First-principles data

We ran r²SCAN on a Zn atom (bonded to 4 O at 1.91 to 2.03 Å) in reduced-density amorphous InGaZnO4 (ρ = 5.53 g cm⁻³) (melt-quench model no. 2, without defects) (remark: such values missed their lab check; a learned potential made the glass) and found that its ⁶⁷Zn quadrupole coupling constant (C_Q) is 19.1 MHz and its quadrupolar asymmetry is 0.53.